Simulation summary

KCo2Hg9 (P6/mmm), +2% uniaxial strain along [1-100], other dimensions held by DFT-PBE → electronic density of states near the Fermi level (within about 0.4 eV) 0.737 states/eV per atom, spin polarization ratio near the Fermi energy -47.93 %, max. atomic spin moment ms 1.330 μB, E(ε) − E(0) 1.400 meV per atom, uniaxial stress σ (positive in tension) 0.891 GPa
hexagonal Laves phase Fe2Hf by DFT-PBEsol → electronic density of states near the Fermi level (within about 0.4 eV) 0.972 states/eV per atom, spin polarization ratio near the Fermi energy -8.51 %, max. atomic spin moment ms 1.622 μB
Al3CdNi12 (No. 123) by DFT (LDA) → electronic density of states near the Fermi level (within about 0.4 eV) 1.034 states/eV per atom, spin polarization ratio near the Fermi energy -21.92 %, max. atomic spin moment ms 0.232 μB
C6HfNbTa3Zr (No. 8), +1.5% [001] uniaxial strain by DFT-r2SCAN → electronic density of states near the Fermi level (within about 0.4 eV) 0.289 states/eV per atom, E(ε) − E(0) 3.885 meV per atom, uniaxial stress σ (positive in tension) 7.217 GPa
CoPd2RuSi8 (No. 99) by r²SCAN+rVV10 → electronic density of states near the Fermi level (within about 0.4 eV) 0.279 states/eV per atom
Al3Pt5 (No. 55), +2.4% biaxial strain parallel to (001), zero out-of-plane strain by DFT-PBE → electronic density of states near the Fermi level (within about 0.4 eV) 0.280 states/eV per atom
BiMg14Si (No. 38) by DFT-PBE → electronic density of states near the Fermi level (within about 0.4 eV) 0.422 states/eV per atom
AlV2 (No. 136) by DFT-PBE → electronic density of states near the Fermi level (within about 0.4 eV) 1.005 states/eV per atom
MoSe8Sn3 (No. 25) by LAK (remark: doubtful) → electronic density of states near the Fermi level (within about 0.4 eV) 0.274 states/eV per atom
NbReS2Te2 (No. 6) by r²SCAN+rVV10 → electronic density of states near the Fermi level (within about 0.4 eV) 0.420 states/eV per atom
AlHfN3Ti3 (No. 187) by DFT-PBE → electronic density of states near the Fermi level (within about 0.4 eV) 0.280 states/eV per atom
GeNi4Si (No. 26), -2.4% (100) biaxial strain by r²SCAN+rVV10 → electronic density of states near the Fermi level (within about 0.4 eV) 0.420 states/eV per atom
NbO8Ta2V (No. 65) by DFT-PBEsol → electronic density of states near the Fermi level (within about 0.4 eV) 0.485 states/eV per atom, spin polarization ratio near the Fermi energy 23.40 %, max. atomic spin moment ms 2.029 μB
CoLaO4Sr (No. 63) by DFT-PBE → electronic density of states near the Fermi level (within about 0.4 eV) 0.404 states/eV per atom, spin polarization ratio near the Fermi energy -56.03 %
indium monoantimonide-IV (No. 63) by LAK → electronic density of states near the Fermi level (within about 0.4 eV) 0.312 states/eV per atom
CaFe4Hf (No. 187), spin polarization neglected by DFT-PBEsol → electronic density of states near the Fermi level (within about 0.4 eV) 1.651 states/eV per atom, ΔE relative to the FM-initialized calculation 127.7 meV per Fe atom
C2SiTa (No. 6) by RPBE → electronic density of states near the Fermi level (within about 0.4 eV) 0.266 states/eV per atom
NbSTe (P-6m2), P-6m2 order with 30% unlike pairs by PBE+D3(BJ) (remark: doubtful) → electronic density of states near the Fermi level (within about 0.4 eV) 0.843 states/eV per atom
FeMnNiPt (No. 47), +3% (001) biaxial strain by DFT-PBEsol → electronic density of states near the Fermi level (within about 0.4 eV) 0.926 states/eV per atom, max. atomic spin moment ms 3.213 μB, E(ε) − E(0) 15.81 meV per atom, mean biaxial stress (tension positive) 6.440 GPa
molybdenum(IV) telluride (No. 11), +1% [010] uniaxial strain, lateral dimensions fixed by rev-vdW-DF2 → electronic density of states near the Fermi level (within about 0.4 eV) 0.385 states/eV per atom, E(ε) − E(0) 0.710 meV per atom, uniaxial stress σ (positive in tension) 1.125 GPa
Bi2ClNY2 (No. 156) by r²SCAN+D3(BJ) → electronic density of states near the Fermi level (within about 0.4 eV) 0.514 states/eV per atom
Ca2Cu (No. 62), +3.6% [100] uniaxial strain by PBE+D3(BJ) → electronic density of states near the Fermi level (within about 0.4 eV) 0.790 states/eV per atom, E(ε) − E(0) 3.397 meV per atom, uniaxial stress σ (positive in tension) 0.870 GPa
WMoN2 (P3m1), P3m1 order with 6% unlike pairs by DFT-r2SCAN → electronic density of states near the Fermi level (within about 0.4 eV) 0.360 states/eV per atom
Nb4Se8V (No. 194), external pressure of 4 GPa by r²SCAN+D3(BJ) → electronic density of states near the Fermi level (within about 0.4 eV) 0.334 states/eV per atom, spin polarization ratio near the Fermi energy 15.55 %, max. atomic spin moment ms 1.792 μB
C2Ge3S2 (No. 143), +3% biaxial strain parallel to (0001), zero out-of-plane strain by AM05 → electronic density of states near the Fermi level (within about 0.4 eV) 0.171 states/eV per atom
gamma-brass (Cu5Zn8), +0.5% (001) biaxial strain by DFT-PBE (remark: doubtful) → electronic density of states near the Fermi level (within about 0.4 eV) 0.206 states/eV per atom
Co3Ge2Ni5Si2 (No. 156), lattice fixed to that of Pt3Ni5Ge2Si2 by DFT-PBEsol → electronic density of states near the Fermi level (within about 0.4 eV) 0.824 states/eV per atom
S4SnV (No. 10) by DFT (LDA) (remark: not the ground state) → electronic density of states near the Fermi level (within about 0.4 eV) 0.538 states/eV per atom, max. atomic spin moment ms 0.909 μB
black arsenic by PBE+D3 → electronic density of states near the Fermi level (within about 0.4 eV) 0.093 states/eV per atom, highest Γ-point phonon frequency of the simulation cell 253.2 1/cm
Al4C6Zr3 (No. 166) by DFT-PBEsol → electronic density of states near the Fermi level (within about 0.4 eV) 0.156 states/eV per atom
HfO8TiV2 (No. 6), -3% (001) biaxial strain by DFT-PBEsol → electronic density of states near the Fermi level (within about 0.4 eV) 0.221 states/eV per atom, spin polarization ratio near the Fermi energy 80.90 %, max. atomic spin moment ms 1.033 μB
C6Ta5W (No. 65), -0.5% [001] uniaxial strain by DFT-PBE → electronic density of states near the Fermi level (within about 0.4 eV) 0.347 states/eV per atom, uniaxial stress σ (positive in tension) -3.986 GPa